Computed values

- Ca<sub>2</sub>La<sub>4</sub>As<sub>3</sub>N<sub>2</sub> [#139], neutral arsenic vacancy (V<sub>As</sub>) (8-fold site), supercell size: 33 atoms, reference: pure elements: DFT (PBEsol) formation energy E<sub>f</sub> 3.77 eV
- Ca<sub>4</sub>Au<sub>5</sub>In [#123], neutral antisite gold on the calcium sublattice (Au<sub>Ca</sub>) (14-fold site), supercell size: 40 atoms, reference: pure elements: DFT (PBEsol) formation energy E<sub>f</sub> 1.49 eV
- Sn<sub>4</sub>PtSe<sub>10</sub> [#164], neutral selenium vacancy (V<sub>Se</sub>) (site 4 of 5), supercell size: 45 atoms, reference: pure elements: r2SCAN+rVV10 formation energy E<sub>f</sub> 2.27 eV
- Ti5TaN6 [C2/m], neutral He interstitial, 36-atom cell, from the pure elements: r2SCAN+SOC (remark: doubtful: it includes the strain energy of another functional's geometry) formation energy E<sub>f</sub> 4.98 eV